1. non-crystalline SiO₂ carrying 4.1 OH per nm² of surface, C atom (in C3H9HfNO; bonded to 2 H, N and C) of the adsorbed product of the step (O)2Hf(NEtMe)2* + H2O → (O)2Hf(NEtMe)(OH)* + HNEtMe (earlier: Hf(NEtMe)4 binds at O-H and loses NEtMe as HNEtMe, then the grafted group loses NEtMe as HNEtMe to another O-H), areal coverage of 0.69 per square nanometer: r²SCAN+rVV10 (remark: one small patch, and a learned potential made the glass; the surface is metastable, as it has a lower form; the product may have lower forms) r(C-H) 1.10 Å, r(C-N) 1.46 Å, C-C bond distance 1.52 Å, vertical offset Δz from the highest non-H atom of the pre-adsorption surface -0.3 Å
2. unpassivated silicon (100) in the p(2×2) tilted-dimer structure, C atom (in CH3; bonded to 3 H, and to Si of the surface) of reacted SiMe3(OMe) (split into C3H9OSi (on Si) and CH3 (on Si)), areal coverage of 0.85 per square nanometer: r²SCAN+rVV10 (remark: other products may be lower) r(C-H) 1.09 Å, bond length between adsorbate C and surface Si 1.88 Å, vertical offset Δz from the highest non-H atom of the pre-adsorption surface 1.5 Å
3. Ru(0001) surface with a 1/4 ML p(2×2) oxygen adlayer in hcp hollow sites, C atom (bonded to H and 2 N; C-N 1.32 to 1.33 Å) of intact adsorbed 1,2,4-triazole, areal coverage of 0.99 per square nanometer: r²SCAN+rVV10 r(C-H) 1.08 Å, vertical offset Δz from the highest non-H atom of the pre-adsorption surface 3.1 Å
4. pristine Mo(110), C atom (bonded to 3 H and Pt) of intact adsorbed Pt(MeCp)Me3, areal coverage of 0.89 per square nanometer: r²SCAN+rVV10 (remark: partly dissociated, with a bond stretched by over 18%) r(C-H) 1.09 Å, r(C-Pt) 2.11 Å, vertical offset Δz from the highest non-H atom of the pre-adsorption surface 3.8 Å